Calculated properties

Task: estimate the DFT-r2SCAN result for the (001) surface of EuBi2S4 in Pnma (ending in S over S and Eu).
Answer: on-site magnetic moment μ of the outermost Eu atoms 6.80 μ_B

Task: estimate the r2SCAN+U result for the (01-12) facet of CrBO₃ in R-3c, rhombohedral (half a layer of BO termination above O).
Answer: on-site magnetic moment μ of the outermost Cr atoms 2.43 μ_B